Formula  Space group  Case  Theory  Remark  Result
Pd5Cu4  I4/mmm  -2% biaxial strain in the (100) plane  DFT (r2SCAN)  -  lattice constant c 3.626 Å; density 10.92 g/cm³; mean distance to the nearest neighbour 2.601 Å; shortest distance from Pd to its first shell of neighbours 2.598 Å; longest distance from Pd to its first shell of neighbours 2.905 Å; strain normal to the (100) plane 2.401 %
SnGe$_7$C$_2$  I-4m2, no. 119  uniaxial [100] strain of +1.5%  DFT (r2SCAN)  -  lattice constant c 27.44 Å; density 5.619 g/cm³; mean distance to the nearest neighbour 2.259 Å; shortest distance from Ge to its first shell of neighbours 2.126 Å; longest distance from Ge to its first shell of neighbours 2.401 Å; mean transverse strain -0.510 %
Ti$_2$Co$_3$Ni$_2$Al$_3$ intermetallic  P4mm, no. 99  at 8 gigapascals  DFT-PBEsol  doubtful  lattice constant c 14.73 Å; longest distance from Ni to its first shell of neighbours 2.844 Å
RuAgF6  R-3  -  hybrid DFT (HSE06)  -  lattice constant c 15.22 Å; mean distance to the nearest neighbour 1.938 Å; shortest distance from F to its first shell of neighbours 1.863 Å; longest distance from F to its first shell of neighbours 1.863 Å